First-principles data

Calculations on α-Bi2SeO5 with PBE+D3(BJ) yield a calculated band gap of 2.81 eV.